Calculated properties

Within r²SCAN+rVV10, the band of the O-H stretch of OH bonded to Si (one mode per cell) at the reacting site after the step O-H* + SiH3(NiPr2) → O-SiH3* + HNiPr2 on low-cristobalite SiO2(101) (single-silanol coverage: 4.9 nm⁻²) (1.6 nm² cell) (remark: such values missed their lab check in r2SCAN+rVV10; the product may have lower forms) is found to have a band position (harmonic approximation) of 3806 cm^-1, a Morse-corrected vibrational frequency of 3618 cm^-1 and a harmonic vibrational frequency upon H-to-D isotopic substitution of 2772 cm^-1. A defect pair of oxygen at an interstitial site and fluorine at an interstitial site in c-Si (charge +1, C1 but nearly Cs symmetry, local vibrational mode: the 3rd highest of 3, mainly a stretch of Si-F) was studied in RPBE at r²SCAN's lattice, where its ω_harm (64-site cell, 1 k-point) equals 551 cm^-1. Within DFT-PBEsol, the band of the antisymmetric Si-N stretch of NH bonded to two Si (mixed with the bend of NH bonded to two Si; one mode per cell) at the reacting site after the step N-H* + Hf(NMe2)4 → N-Hf(NMe2)3* + HNMe2 on β-Si3N4(0001) with 6.0 NH2/nm² and 6.0 NH/nm² (1.5 nm² cell) (remark: such values missed their lab check in r2SCAN+rVV10; the product may have lower forms) is found to have a band position (harmonic approximation) of 901 cm^-1. A defect pair of nitrogen at the oxygen position and calcium at the hafnium position in monoclinic HfO2 (charge +2, at a 3-fold site of O, C1 symmetry, local vibrational mode: the highest of 2) was studied in RPBE at r²SCAN's lattice (remark: its lab check passed, but had no case like this), where its harmonic wavenumber ν̃ equals 1031 cm^-1.